DFT results

When the reaction H2O(g) → OH* + H* (dissociative adsorption) at the two atoms of one dimer (bare Ge and bare Ge) on clean germanium (001) surface with a 2×1 reconstruction (2.56 nm² cell) is calculated with RPBE//r2SCAN+rVV10 (remark: not checked against measurements), the precursor-state adsorption energy before reaction (negative = bound) is -0.19 eV and the E(product) − E(separated reactants) is -0.62 eV. We ran rev-vdW-DF2//r2SCAN+rVV10 on the reaction O-H* + AlCl3 → O-AlCl2* + HCl (first ligand exchange) on (0001)-oriented α-Al₂O₃ with a hydroxylated surface, 15.3 bridge-bonded OH per nm² (1.37 nm² cell) (remark: not checked against measurements) and found that its precursor-state adsorption energy before reaction (negative = bound) is -2.71 eV, its reaction energy from separated reactants to separated products is -1.48 eV, its energy of reaction from isolated reactants to isolated products, at the best site identified is -1.71 eV, its energy of reaction from isolated reactants to adsorbed products, before any product desorbs is -2.03 eV and its ΔE_des of the gaseous product is 0.54 eV.